crystal; symmetry; system; theory; result
InSbO3; R3m; Ge substituting for Sb, 1 in 7; GGA-PBEsol; "net spin moment of the cell 1 μB; largest spin moment on one atom 0.150 μB"
VMoS3Te; P3m1, no. 156; -; rVV10; bulk modulus 51 GPa
CuSrAs; P6_3/mmc, no. 194; palladium incorporated on the copper sublattice, site fraction 1/8; r²SCAN; substitution energy -0.54 eV
SrLa2Ag; P4mm; neutral La-on-Sr antisite, 32-atom cell, from the pure elements; PET-OMat-S (machine-learned potential); formation energy 0.15 eV